| crystal | space group | system | functional | remark | theoretical lowest direct bandgap [eV] | observed |
|---|---|---|---|---|---|---|
| NbVO₅ | No. 8 | (010) slab, 3.7 Å thick film | DFT-HSE06 | - | 3.777 | - |
| InGaAlAs₃ | No. 156 | (112̄0) slab, 6.2 Å thick film | HSE06@PBE | - | 1.224 | - |
| 2H-AlP | - | (112̄0) slab, 15.5 Å thick film | PBE+rVV10L | - | 1.873 | bulk AlP (phase not stated): smallest direct gap = 3.62 eV (77 K) |
| AgP₂ | No. 14 | (001) slab, 7.2 Å thick film | r²SCAN+D4 | doubtful: the gap is so narrow that the bands may be crossed or inverted | 0.137 | - |
| Hg2SSe | Cm | (010) surface, 10.6 Å film | DFT-HSE06 | - | 1.469 | - |
| Sc₃InN₄ | No. 166 | (112̄0) slab, 8.1 Å thick film | optB88-vdW | - | 0.614 | - |
| wurtzite ZnS | - | (112̄0) slab, 5.8 Å thick film | HSE06@PBE | - | 3.842 | bulk ZnS (2H, P63mc): band gap = 3.91 eV (2 K, gap at Gamma) |
| β-SiC | - | (110) slab, H-terminated 10.8 Å slab | HSE06@PBE | - | 2.840 | bulk SiC (cubic, F-43m): smallest direct gap = 6.0 eV (300 K) |